Calculated properties

| Compound | Space group | System | Theory | Remark | Surface energy [J/m²] |
|---|---|---|---|---|---|
| UNF3 | R-3c, No. 167 | (10-14) surface | r²SCAN+rVV10 | - | 0.66 |
| samarium monoaluminate perovskite | - | (100) surface | r2SCAN | - | 1.74 |
| kukharenkoite-(La) (Ba2La(CO3)3F) | - | (001) surface | r2SCAN | - | 0.51 |
| Cu2HgSiTeS3 | Cm, No. 8 | (001) surface | r2SCAN | - | 0.30 |
| NaY2S3 | Immm, No. 71 | (010) surface | r2SCAN | - | 0.58 |
| ZnAl2 | P-3m1, No. 164 | (10-12) surface | r2SCAN | - | 0.80 |
| In5Ga2AlAs8 | P-4, No. 81 | (102) surface | r2SCAN | - | 0.63 |
| beryllium dichloride | R3m, No. 160 | (10-11) surface | r²SCAN+rVV10 | may be polar | 0.32 |
| Mg2Cu | Fddd, No. 70 | (133) surface | r2SCAN | - | 1.07 |
| strontium bromoiodide | P-3m1, No. 164 | (0001) surface | r2SCAN | - | 0.02 |
| Ba2NdFeO6 | Fm-3m | (100) surface | r²SCAN+U | may be polar | 0.95 |
| Cs2PtTe2 | C2/m, No. 12 | (110) surface | r²SCAN+rVV10 | - | 0.29 |
| monazite-type lanthanum orthoarsenate | P21/c, No. 14 | (120) surface | r2SCAN | - | 0.72 |
| (SF6)(F2) | R-3 | (10-11) surface | r²SCAN+rVV10 | - | 0.09 |
| NaRh2H7 | Cmmm, No. 65 | (021) surface | r2SCAN | - | 0.66 |
| TaWMoAl | Pmmm, No. 47 | (010) surface | r2SCAN | - | 3.01 |
| CsVO2Cl2 | Pnma | (201) surface | r²SCAN+rVV10 | - | 0.24 |
| Hf2TiO6 | P212121 | (001) surface | r2SCAN | - | 0.97 |
| TaSbO5 | P2/c, No. 13 | (010) surface | r2SCAN | - | 1.27 |
| Ba5Nb2O9(O2) | C2/c, No. 15 | (111) surface | r2SCAN | - | 0.83 |
| Cd23PtSe24 | C2/m, No. 12 | (110) surface | r2SCAN | - | 0.41 |
| full-Heusler HfMnRh2 | - | (331) surface | r2SCAN | - | 2.22 |
| CsCuWTe4 | I-4, No. 82 | (130) surface | r2SCAN | - | 0.15 |
| Sc4Co2GaGe | P4/mmm, No. 123 | (100) surface | r2SCAN | - | 1.49 |